Relaxed structures from a DFT study of these cases:
- an O vacancy with added 2 F near the interface of SiO2 on the polar faces of 4H-SiC
- an O vacancy near the interface of SiO2 on the polar faces of 4H-SiC

They can include metastable forms and reference structures, such as a clean host or a free molecule. Learned potentials proposed many of the starting structures, and made any amorphous part.

A periodic cell (C91F2H8O62Si120, charge -2), relaxed in r2SCAN:
283
Lattice="11.0972 0 0 -0.4268 11.089 0 -0.8096 0.6209 25.9901" pbc="T T T"
C 4.059 4.647 0.526
C 3.17 7.624 0.624
C 4.924 1.631 0.656
C 9.987 3.071 0.74
C 8.265 9.026 0.7
C 10.832 0.131 0.761
C 7.933 1.027 0.776
C 1.878 2.401 0.751
C 7.016 3.896 0.797
C 9.204 6.06 0.812
C 6.153 6.861 0.775
C 0.176 8.301 0.816
C 5.288 9.81 0.791
C 2.3 10.568 0.757
C 1.037 5.373 0.862
Si 3.618 2.921 1.227
Si 2.714 5.856 1.192
Si 0.618 3.688 1.297
Si 5.743 5.189 1.288
Si 7.811 7.294 1.313
Si 4.909 8.041 1.304
Si 1.893 8.812 1.334
Si 7.016 10.307 1.278
Si 1.447 0.687 1.368
Si 6.58 2.187 1.363
Si 8.728 4.33 1.381
Si -0.169 6.551 1.417
Si 9.973 9.5 1.368
Si 4.024 11.036 1.357
Si 9.624 1.392 1.483
C 3.616 2.907 3.168
C 0.61 3.614 3.244
C 5.73 5.107 3.227
C 2.796 5.867 3.184
C 7.893 7.327 3.242
C 4.87 8.088 3.235
C 1.904 8.813 3.236
C 7.029 10.313 3.202
C 4.027 11.043 3.246
C 1.462 0.679 3.258
C 9.597 1.404 3.327
C 6.585 2.158 3.254
C 8.735 4.365 3.267
C -0.233 6.599 3.311
C 9.995 9.536 3.261
Si 3.179 1.191 3.844
Si 5.304 3.402 3.846
Si 2.333 4.149 3.803
Si 7.438 5.607 3.846
Si 4.466 6.354 3.841
Si 1.5 7.071 3.845
Si 6.59 8.563 3.823
Si 6.165 0.432 3.855
Si 0.209 1.92 3.901
Si 8.295 2.648 3.883
Si 10.453 4.861 3.872
Si 9.581 7.811 3.887
Si 3.607 9.307 3.861
Si 0.616 10.033 3.865
Si 8.724 10.762 3.885
C 2.342 4.132 5.74
C 6.592 8.573 5.744
C 6.167 0.423 5.761
C 3.181 1.181 5.763
C 0.199 1.904 5.796
C 8.296 2.64 5.777
C 5.31 3.386 5.762
C 10.444 4.858 5.774
C 7.448 5.603 5.758
C 4.468 6.355 5.761
C 1.496 7.084 5.761
C 9.585 7.823 5.788
C 3.605 9.313 5.773
C 0.62 10.038 5.777
C 8.723 10.767 5.781
Si 1.478 0.677 6.393
Si 9.579 1.405 6.378
Si 6.584 2.145 6.374
Si 3.609 2.902 6.381
Si 0.64 3.638 6.371
Si 8.731 4.371 6.367
Si 5.735 5.12 6.363
Si 2.768 5.853 6.374
Si -0.215 6.589 6.363
Si 7.867 7.337 6.359
Si 4.888 8.076 6.371
Si 1.906 8.806 6.385
Si 10.01 9.542 6.394
Si 7.015 10.283 6.387
Si 4.033 11.033 6.385
C 1.48 0.679 8.299
C 9.578 1.4 8.265
C 6.584 2.134 8.27
C 3.613 2.894 8.296
C 0.645 3.636 8.266
C 8.733 4.365 8.26
C 5.731 5.117 8.26
C 2.761 5.85 8.29
C -0.212 6.59 8.257
C 7.863 7.34 8.25
C 4.888 8.076 8.28
C 1.907 8.807 8.29
C 10.012 9.547 8.292
C 7.016 10.289 8.294
C 4.035 11.031 8.296
Si 6.996 3.865 8.843
Si 9.164 6.122 8.83
Si 7.876 0.926 8.915
Si 4.884 1.661 8.938
Si 1.91 2.41 8.924
Si 10.041 3.115 8.852
Si 4.035 4.617 8.918
Si 1.054 5.355 8.909
Si 6.165 6.84 8.891
Si 3.189 7.575 8.916
Si 0.198 8.309 8.902
Si 8.298 9.054 8.903
Si 5.31 9.794 8.922
Si 2.331 10.532 8.915
Si -0.663 11.276 8.909
C 10.053 3.101 10.723
C 6.987 3.854 10.702
C 9.163 6.125 10.687
C 7.88 0.929 10.837
C 1.909 2.416 10.841
C 4.039 4.616 10.836
C 1.053 5.349 10.831
C 6.167 6.837 10.798
C 3.193 7.576 10.832
C 0.194 8.303 10.803
C 8.297 9.052 10.808
C 5.311 9.793 10.837
C 2.327 10.532 10.814
C -0.666 11.282 10.812
C 4.882 1.658 10.878
Si 8.734 4.361 11.112
Si 1.473 0.682 11.417
Si 5.772 5.099 11.397
Si -0.256 6.568 11.402
Si 7.883 7.306 11.394
Si 1.897 8.807 11.425
Si 10.014 9.55 11.404
Si 7.023 10.286 11.446
Si 9.589 1.432 11.459
Si 6.607 2.17 11.458
Si 3.603 2.907 11.504
Si 0.605 3.628 11.461
Si 2.766 5.851 11.459
Si 4.902 8.068 11.467
Si 4.022 11.006 11.482
C 8.741 4.343 12.84
C 1.477 0.683 13.281
C 5.817 5.085 13.284
C -0.283 6.539 13.311
C 7.902 7.276 13.297
C 1.88 8.803 13.306
C 10.017 9.564 13.281
C 7.023 10.283 13.341
C 6.621 2.18 13.401
C 0.567 3.63 13.424
C 2.786 5.865 13.372
C 4.92 8.061 13.418
C 4.019 10.986 13.409
C 9.585 1.457 13.451
C 3.585 2.925 13.476
Si 7.638 5.444 13.811
Si 8.357 2.884 13.898
Si 10.197 4.798 13.865
Si 4.557 6.305 13.933
Si 1.422 7.078 13.906
Si 9.598 7.819 13.858
Si 0.619 10.05 13.898
Si 8.73 10.78 13.947
Si 6.169 0.428 13.969
Si 3.164 1.151 13.975
Si 0.227 1.879 14.008
Si 5.349 3.417 13.976
Si 2.251 4.2 14.047
Si 6.663 8.53 13.973
Si 3.559 9.223 14.04
C 8.721 4.414 15.165
H 1.258 7.154 15.353
O 9.541 7.947 15.492
O 0.671 10.214 15.549
O 6.047 0.408 15.585
O 2.958 1.028 15.611
O 5.512 3.631 15.612
O 4.8 6.174 15.566
O 6.988 8.561 15.61
O 8.733 10.516 15.583
O 0.432 1.663 15.674
O 2.005 4.484 15.665
O 3.334 8.957 15.664
Si 8.486 9.003 16.146
Si 1.532 0.546 16.239
H 8.7 4.455 16.251
Si 5.196 4.926 16.534
Si 6.226 0.715 17.145
H 10.397 1.724 17.113
Si 2.407 5.144 17.096
O 2.444 6.759 17.092
Si 3.086 8.252 17.119
O 7.446 1.76 17.294
O 3.888 4.588 17.42
O 6.287 5.291 17.663
O 8.755 8.932 17.713
O 4.89 1.412 17.753
O 4.546 8.169 17.793
O 1.216 11.497 17.84
O 6.106 10.375 17.857
O 9.996 1.472 17.957
O 2.096 9.106 18.074
O 1.499 4.59 18.309
Si 8.59 2.109 18.384
O 8.716 3.731 18.506
Si 5.586 9.052 18.648
O 8.947 6.437 18.677
Si 8.393 7.944 18.939
Si 1.472 10.317 18.956
Si 4.569 2.199 19.14
O 6.781 8.041 19.051
O 3.013 2.61 19.234
Si 5.899 5.024 19.262
O 5.52 3.46 19.378
Si 8.715 5.034 19.476
Si 1.896 3.701 19.624
H 4.844 5.905 19.746
O 0.06 9.988 19.656
O 8.119 1.397 19.759
O 4.848 9.572 19.966
O 0.543 2.942 20.09
O 7.248 5.199 20.139
O 2.498 10.668 20.176
O 4.955 1.164 20.305
O 9.071 8.516 20.269
O 9.829 4.805 20.612
Si 4.051 10.762 20.688
O 2.438 4.655 20.84
Si 10.09 9.637 20.828
Si -0.481 3.516 21.224
Si 8.645 1.109 21.265
O 9.213 10.918 21.28
O 9.547 2.402 21.653
O 0.959 6.613 21.775
O -0.232 8.979 22.079
O 7.333 0.906 22.201
Si 1.648 5.195 22.176
O 4.506 10.66 22.231
F 5.393 7.502 22.272
O 0.481 4.067 22.399
Si 0.11 7.565 22.784
O 9.802 6.795 23.124
Si 5.605 11.523 23.087
O 2.509 5.475 23.505
O 5.21 1.6 23.797
Si 5.287 7.524 23.867
O 8.409 4.421 24.033
O 1.048 7.814 24.079
O 3.823 8.181 24.118
O 6.722 8.248 24.218
O 9.639 2.058 24.289
O 4.068 3.699 24.253
Si 9.373 5.746 24.289
O 5.047 5.971 24.257
O 2.239 10.053 24.306
O 8.668 10.41 24.332
O 6.117 10.635 24.311
O -0.044 11.338 24.322
O 2.649 1.533 24.353
F -0.356 4.983 24.546
Si 3.661 5.188 24.647
Si 4.072 2.202 24.767
Si 2.372 8.503 24.763
Si 7.289 9.658 24.846
Si 1.458 11.311 24.907
Si 9.579 11.673 24.89
Si 8.648 3.127 25.031
O 7.35 2.109 25.355
O 8.643 6.704 25.356
H 1.009 3.02 25.644
H 6.233 4.526 25.692
H -0.654 8.855 25.712
H 4.45 10.427 25.688

A periodic cell (C91F2H8O62Si120), relaxed in r2SCAN:
283
Lattice="11.0972 0 0 -0.4268 11.089 0 -0.8096 0.6209 25.9901" pbc="T T T"
Si 0.597 3.546 0.444
C 4.915 1.576 0.636
C 1.919 2.259 0.572
C 9.938 2.978 0.603
C 4.013 4.595 0.553
C 10.834 0.045 0.721
C 7.906 0.976 0.741
C 6.121 6.817 0.727
C 3.085 7.5 0.701
C 8.245 8.991 0.706
C 2.29 10.478 0.737
C 6.997 3.846 0.791
C 9.161 5.995 0.755
C 0.168 8.152 0.828
C 5.258 9.747 0.779
Si 3.599 2.852 1.214
Si 1.445 0.614 1.318
Si 8.732 4.265 1.34
Si 5.71 5.094 1.324
Si 7.836 7.281 1.341
Si 6.992 10.276 1.28
Si 4.003 10.993 1.348
Si 9.62 1.331 1.415
Si 6.564 2.134 1.361
Si 2.72 5.736 1.395
Si 4.829 8.023 1.359
Si 1.86 8.754 1.37
Si 9.967 9.433 1.365
Si -0.249 6.44 1.526
C 0.939 4.907 1.562
C 0.703 3.938 3.105
C 1.464 0.721 3.198
C 6.584 2.164 3.241
C 3.607 2.921 3.15
C 8.753 4.378 3.228
C 5.732 5.125 3.22
C 7.872 7.335 3.23
C 4.884 8.098 3.239
C 9.989 9.559 3.245
C 7.031 10.334 3.19
C 4.022 11.046 3.231
C 9.612 1.448 3.256
C 2.831 5.914 3.272
C 1.89 8.834 3.251
C -0.269 6.66 3.357
Si 3.18 1.206 3.835
Si 0.234 2.029 3.752
Si 5.305 3.402 3.847
Si 7.449 5.608 3.848
Si 6.596 8.597 3.839
Si 6.162 0.445 3.858
Si 8.3 2.665 3.861
Si 2.388 4.202 3.859
Si 10.436 4.934 3.905
Si 4.498 6.386 3.894
Si 1.488 7.114 3.901
Si 9.557 7.865 3.913
Si 3.6 9.327 3.875
Si 0.602 10.076 3.866
Si 8.736 10.804 3.867
C 6.168 0.444 5.75
C 3.189 1.204 5.742
C 0.216 1.984 5.689
C 8.298 2.668 5.746
C 5.313 3.409 5.748
C 7.453 5.624 5.745
C 6.597 8.599 5.74
C 2.357 4.159 5.756
C 10.442 4.889 5.778
C 4.481 6.382 5.778
C 1.491 7.112 5.781
C 9.575 7.858 5.79
C 3.609 9.331 5.769
C 0.618 10.078 5.761
C 8.732 10.806 5.753
Si 9.596 1.45 6.342
Si 1.479 0.726 6.362
Si 6.59 2.166 6.371
Si 3.619 2.92 6.394
Si 0.647 3.676 6.374
Si 8.732 4.391 6.375
Si 5.744 5.137 6.379
Si 2.775 5.883 6.402
Si -0.223 6.621 6.386
Si 7.865 7.36 6.374
Si 4.896 8.106 6.393
Si 1.905 8.842 6.398
Si 10.009 9.581 6.398
Si 7.025 10.315 6.388
Si 4.037 11.057 6.389
C 9.594 1.432 8.229
C 7.863 7.362 8.248
C 1.477 0.715 8.266
C 6.591 2.158 8.256
C 3.621 2.915 8.291
C 0.65 3.662 8.255
C 8.735 4.387 8.252
C 5.737 5.138 8.259
C 2.766 5.876 8.295
C -0.213 6.616 8.259
C 4.894 8.102 8.282
C 1.908 8.836 8.285
C 10.015 9.575 8.282
C 7.024 10.314 8.282
C 4.039 11.055 8.286
Si 10.047 3.139 8.85
Si 7.001 3.885 8.848
Si 9.164 6.144 8.837
Si -0.231 0.216 8.901
Si 7.889 0.952 8.906
Si 4.892 1.683 8.943
Si 1.914 2.435 8.924
Si 4.041 4.638 8.928
Si 1.057 5.38 8.918
Si 6.168 6.862 8.903
Si 3.193 7.603 8.927
Si 0.199 8.337 8.908
Si 8.302 9.078 8.907
Si 5.316 9.821 8.928
Si 2.331 10.564 8.911
C 10.057 3.121 10.714
C 6.992 3.873 10.698
C 9.165 6.144 10.685
C 7.89 0.95 10.823
C 1.913 2.437 10.833
C 4.044 4.635 10.835
C 1.056 5.369 10.827
C 6.17 6.856 10.798
C 3.197 7.598 10.831
C 0.197 8.324 10.798
C 8.301 9.072 10.801
C 5.316 9.815 10.833
C 2.329 10.556 10.802
C -0.661 11.305 10.798
C 4.889 1.677 10.872
Si 8.739 4.379 11.116
Si 1.477 0.704 11.418
Si 5.778 5.117 11.403
Si -0.253 6.588 11.407
Si 7.887 7.325 11.4
Si 1.9 8.829 11.427
Si 10.018 9.572 11.404
Si 7.029 10.307 11.447
Si 9.595 1.452 11.461
Si 6.615 2.187 11.459
Si 3.607 2.925 11.508
Si 0.609 3.647 11.465
Si 2.77 5.871 11.465
Si 4.907 8.089 11.475
Si 4.025 11.026 11.485
C 8.746 4.359 12.84
C 1.482 0.698 13.278
C 5.822 5.099 13.283
C -0.279 6.556 13.308
C 7.907 7.292 13.296
C 1.884 8.82 13.302
C 10.021 9.582 13.274
C 7.029 10.3 13.336
C 9.591 1.473 13.446
C 6.627 2.194 13.394
C 0.571 3.645 13.421
C 2.79 5.881 13.372
C 4.925 8.076 13.419
C 4.022 11.001 13.407
C 3.589 2.938 13.473
Si 7.643 5.459 13.814
Si 8.362 2.899 13.898
Si 10.203 4.815 13.867
Si 4.562 6.318 13.937
Si 1.426 7.095 13.908
Si 9.603 7.837 13.858
Si 0.622 10.065 13.897
Si 8.735 10.796 13.948
Si 6.173 0.443 13.969
Si 3.166 1.164 13.982
Si 0.233 1.893 14.011
Si 5.354 3.429 13.973
Si 2.255 4.213 14.049
Si 6.67 8.547 13.977
Si 3.562 9.236 14.045
C 8.726 4.429 15.165
H 1.261 7.172 15.354
O 9.55 7.963 15.489
O 0.672 10.222 15.545
O 6.054 0.42 15.584
O 2.958 1.033 15.616
O 5.518 3.633 15.606
O 4.804 6.178 15.567
O 6.998 8.577 15.611
O 8.74 10.531 15.582
O 0.439 1.671 15.673
O 2.006 4.485 15.666
O 3.335 8.957 15.664
Si 1.532 0.547 16.248
Si 8.497 9.018 16.15
H 8.706 4.468 16.251
Si 5.199 4.924 16.532
Si 6.232 0.713 17.147
H 10.41 1.731 17.09
Si 2.412 5.137 17.101
O 2.448 6.751 17.091
Si 3.089 8.245 17.119
O 7.449 1.761 17.306
O 3.893 4.58 17.42
O 6.294 5.281 17.659
O 8.772 8.937 17.717
O 4.893 1.398 17.762
O 4.551 8.164 17.791
O 10.015 1.467 17.933
O 6.113 10.37 17.853
O 1.202 11.476 17.852
O 2.097 9.091 18.078
O 1.512 4.577 18.321
Si 8.614 2.098 18.376
O 8.742 3.718 18.515
Si 5.601 9.041 18.635
O 8.966 6.432 18.677
Si 8.408 7.938 18.935
O 6.795 8.029 19.041
Si 1.479 10.297 18.966
Si 4.578 2.185 19.148
O 3.019 2.585 19.254
Si 5.906 5.012 19.254
O 5.521 3.45 19.386
Si 8.724 5.029 19.471
Si 1.904 3.681 19.629
H 4.854 5.896 19.744
O 0.099 9.946 19.727
O 8.168 1.363 19.752
O 4.881 9.546 19.976
O 0.548 2.944 20.123
O 7.255 5.189 20.128
O 2.523 10.655 20.172
O 4.98 1.15 20.317
O 9.072 8.503 20.281
O 9.821 4.809 20.633
Si 4.073 10.743 20.675
O 2.446 4.626 20.861
Si -0.996 9.597 20.869
Si -0.487 3.523 21.241
Si 8.683 1.089 21.255
O 9.25 10.897 21.33
O 9.556 2.394 21.67
O 0.999 6.618 21.78
O 7.362 0.882 22.191
Si 1.644 5.178 22.168
O -0.294 8.902 22.163
O 4.521 10.625 22.23
O 0.452 4.09 22.443
Si 0.093 7.474 22.814
F 7.423 6.318 22.894
Si 5.621 11.513 23.045
O 9.898 6.579 23.176
O 2.508 5.475 23.507
O 5.223 1.613 23.731
Si 8.598 5.932 23.863
O 8.409 4.306 23.952
O 0.988 7.673 24.169
O 2.697 1.385 24.318
O 9.558 1.937 24.254
O 3.979 3.643 24.264
O 3.809 8.05 24.327
O 6.558 8.254 24.33
O 2.193 9.903 24.315
O 8.679 10.286 24.329
O 6.134 10.675 24.319
O -0.043 11.283 24.292
O 5.04 5.919 24.367
Si 3.616 5.136 24.641
Si 4.078 2.132 24.73
Si 2.297 8.377 24.827
Si 9.572 11.577 24.847
Si 8.55 3.025 24.934
Si 5.235 7.459 24.858
Si 7.255 9.656 24.852
Si 1.457 11.201 24.878
F -0.057 4.776 24.95
O 7.239 2.06 25.317
O 8.521 6.671 25.303
H 1.3 2.662 25.501
H 6.185 4.46 25.687
H -0.658 8.724 25.722
H 4.42 10.375 25.675

A periodic cell (C91F2H8O62Si120), relaxed in HSE06:
283
Lattice="11.0972 0 0 -0.4268 11.089 0 -0.8096 0.6209 25.9901" pbc="T T T"
C 4.062 4.642 0.534
C 4.935 1.636 0.659
C 6.148 6.872 0.719
C 3.166 7.631 0.655
C 8.267 9.045 0.722
C 10.85 0.123 0.78
C 7.958 1.047 0.761
C 1.89 2.384 0.77
C 10.013 3.062 0.781
C 7.029 3.891 0.792
C 1.04 5.309 0.79
C 9.162 6.058 0.757
C 0.179 8.3 0.798
C 5.302 9.823 0.801
C 2.314 10.566 0.774
Si 3.629 2.902 1.248
Si 2.792 5.867 1.24
Si 5.739 5.135 1.31
Si 7.028 10.335 1.299
Si 1.458 0.667 1.394
Si 6.593 2.179 1.371
Si 0.607 3.577 1.39
Si 8.738 4.321 1.387
Si -0.232 6.583 1.386
Si 7.849 7.328 1.352
Si 4.874 8.096 1.352
Si 1.889 8.826 1.358
Si 9.979 9.509 1.385
Si 4.03 11.048 1.375
Si 9.634 1.375 1.507
C 3.621 2.902 3.174
C 5.73 5.117 3.209
C 2.766 5.852 3.164
C 7.876 7.324 3.235
C 4.878 8.079 3.233
C 1.902 8.811 3.242
C 7.032 10.319 3.209
C 1.468 0.674 3.271
C 9.604 1.396 3.341
C 6.592 2.156 3.252
C 0.621 3.615 3.266
C 8.736 4.362 3.261
C -0.228 6.572 3.257
C 10 9.527 3.265
C 4.033 11.04 3.253
Si 2.344 4.129 3.833
Si 4.458 6.349 3.847
Si 6.593 8.577 3.845
Si 6.168 0.434 3.874
Si 3.185 1.183 3.866
Si 0.211 1.902 3.928
Si 8.298 2.639 3.895
Si 5.31 3.393 3.854
Si 10.444 4.85 3.886
Si 7.44 5.599 3.858
Si 1.491 7.076 3.851
Si 9.583 7.806 3.882
Si 3.605 9.311 3.875
Si 0.617 10.032 3.888
Si 8.727 10.757 3.906
C 2.344 4.127 5.739
C 7.444 5.599 5.748
C 4.458 6.348 5.742
C 1.489 7.076 5.745
C 6.592 8.568 5.741
C 6.169 0.42 5.762
C 3.184 1.176 5.766
C 0.202 1.902 5.799
C 8.297 2.636 5.773
C 5.313 3.385 5.751
C 10.444 4.854 5.766
C 9.587 7.809 5.766
C 3.607 9.307 5.767
C 0.621 10.034 5.779
C 8.725 10.758 5.783
Si 1.482 0.672 6.408
Si 9.579 1.399 6.388
Si 6.586 2.141 6.382
Si 3.613 2.895 6.393
Si 0.64 3.633 6.383
Si 8.729 4.365 6.373
Si 5.732 5.114 6.367
Si 2.762 5.848 6.384
Si -0.217 6.581 6.371
Si 7.867 7.33 6.363
Si 4.887 8.072 6.378
Si 1.906 8.8 6.391
Si 10.011 9.534 6.4
Si 7.016 10.281 6.4
Si 4.036 11.029 6.397
C 8.733 4.36 8.25
C 5.728 5.115 8.247
C -0.211 6.584 8.246
C 7.864 7.335 8.237
C 1.48 0.673 8.295
C 9.578 1.393 8.258
C 6.582 2.129 8.262
C 3.614 2.888 8.289
C 0.645 3.631 8.259
C 2.76 5.845 8.28
C 4.888 8.068 8.27
C 1.908 8.799 8.28
C 10.012 9.537 8.283
C 7.015 10.283 8.289
C 4.035 11.024 8.291
Si 6.993 3.86 8.837
Si 9.164 6.117 8.825
Si 7.876 0.92 8.918
Si 4.883 1.655 8.944
Si 1.91 2.404 8.927
Si 10.042 3.108 8.85
Si 4.035 4.611 8.919
Si 1.054 5.349 8.912
Si 6.166 6.834 8.89
Si 3.19 7.569 8.918
Si 0.199 8.303 8.902
Si 8.297 9.048 8.904
Si 5.31 9.787 8.926
Si 2.332 10.525 8.918
Si -0.664 11.268 8.909
C 10.054 3.093 10.709
C 6.984 3.848 10.685
C 9.163 6.121 10.671
C 7.879 0.923 10.826
C 1.908 2.41 10.83
C 4.039 4.61 10.823
C 1.053 5.343 10.819
C 6.167 6.831 10.784
C 3.194 7.568 10.821
C 0.195 8.295 10.79
C 8.296 9.046 10.796
C 5.31 9.785 10.827
C 2.328 10.525 10.804
C -0.668 11.275 10.799
C 4.88 1.651 10.869
Si 8.733 4.354 11.091
Si 1.472 0.676 11.409
Si 5.772 5.093 11.387
Si -0.257 6.561 11.396
Si 7.883 7.299 11.387
Si 1.897 8.799 11.419
Si 10.014 9.543 11.395
Si 7.021 10.28 11.441
Si 9.588 1.426 11.455
Si 6.607 2.164 11.452
Si 3.601 2.901 11.502
Si 0.604 3.621 11.458
Si 2.765 5.844 11.454
Si 4.902 8.061 11.465
Si 4.022 10.999 11.483
C 8.74 4.336 12.814
C 1.476 0.676 13.265
C 5.818 5.079 13.265
C -0.284 6.529 13.294
C 7.901 7.266 13.279
C 1.878 8.794 13.292
C 10.017 9.556 13.262
C 7.02 10.278 13.328
C 9.583 1.45 13.431
C 6.621 2.175 13.381
C 0.563 3.623 13.409
C 2.784 5.857 13.356
C 4.92 8.053 13.404
C 4.019 10.978 13.404
C 3.581 2.919 13.462
Si 10.194 4.79 13.843
Si 7.639 5.434 13.789
Si 9.597 7.811 13.841
Si 8.356 2.88 13.873
Si 4.556 6.296 13.919
Si 1.421 7.069 13.893
Si 0.618 10.043 13.883
Si 8.73 10.771 13.93
Si 6.169 0.427 13.966
Si 3.16 1.144 13.965
Si 0.225 1.87 13.994
Si 5.349 3.412 13.957
Si 2.246 4.195 14.041
Si 6.665 8.523 13.958
Si 3.555 9.212 14.035
C 8.72 4.405 15.13
H 1.26 7.139 15.34
O 4.794 6.158 15.546
O 9.542 7.937 15.47
O 0.668 10.208 15.526
O 6.062 0.439 15.582
O 2.948 1.021 15.594
O 5.511 3.624 15.586
O 6.995 8.555 15.587
O 8.737 10.504 15.559
O 0.427 1.65 15.654
O 1.99 4.482 15.656
O 3.325 8.936 15.652
Si 8.49 8.994 16.123
Si 1.525 0.534 16.223
H 8.702 4.446 16.215
Si 5.184 4.909 16.512
Si 6.215 0.741 17.147
H 10.393 1.745 17.081
Si 2.399 5.133 17.091
O 2.443 6.746 17.081
Si 3.073 8.242 17.112
O 7.441 1.771 17.327
O 3.878 4.567 17.397
O 6.271 5.27 17.644
O 4.878 1.444 17.747
O 8.756 8.927 17.689
O 4.526 8.188 17.8
O 1.212 11.475 17.824
O 10.009 1.516 17.936
O 6.068 10.397 17.86
O 2.071 9.085 18.063
O 1.51 4.592 18.327
Si 8.607 2.139 18.382
O 8.733 3.76 18.509
Si 5.578 9.063 18.641
O 8.952 6.459 18.708
Si 8.389 7.965 18.93
Si 1.474 10.305 18.945
O 6.779 8.057 19.032
Si 4.547 2.208 19.141
Si 5.876 5.026 19.238
O 2.99 2.608 19.278
O 5.481 3.473 19.399
Si 8.697 5.052 19.485
Si 1.885 3.714 19.651
H 4.828 5.923 19.712
O 0.079 9.995 19.689
O 8.175 1.44 19.775
O 4.876 9.555 19.995
O 7.219 5.205 20.115
O 0.528 3.002 20.171
O 2.518 10.647 20.155
O 4.955 1.16 20.29
O 9.049 8.567 20.259
O 9.773 4.828 20.665
Si 4.063 10.759 20.673
Si 10.085 9.656 20.832
O 2.424 4.66 20.881
Si 8.674 1.141 21.274
Si -0.508 3.571 21.289
O 9.233 10.945 21.313
O 9.557 2.425 21.728
O 1.016 6.67 21.798
O -0.282 8.973 22.107
O 7.348 0.932 22.199
Si 1.639 5.225 22.191
O 4.522 10.678 22.226
O 0.422 4.17 22.489
Si 0.153 7.593 22.808
F 7.527 6.293 22.885
Si 5.615 11.553 23.06
O 9.97 6.729 23.279
O 2.517 5.49 23.527
O 5.206 1.612 23.798
Si 8.682 6.008 23.906
O 8.636 4.387 24.06
O 1.114 7.91 24.078
O 9.741 2.053 24.342
O 4.11 3.719 24.267
O 5.055 6.016 24.346
O 3.898 8.189 24.291
O 6.612 8.33 24.316
O 6.15 10.729 24.331
O 2.629 1.584 24.386
O 2.349 10.112 24.356
O 8.691 10.406 24.364
O -0.011 11.274 24.353
Si 3.665 5.191 24.633
Si 4.079 2.214 24.76
Si 5.286 7.542 24.844
Si 2.407 8.56 24.791
Si 7.284 9.732 24.865
Si 1.489 11.331 24.922
Si 9.622 11.653 24.908
Si 8.754 3.124 25.061
O 8.392 6.718 25.317
O 7.425 2.131 25.376
F 0.145 5.739 25.37
H 1.002 3.006 25.666
H 6.231 4.49 25.688
H -0.643 8.9 25.693
H 4.465 10.453 25.699
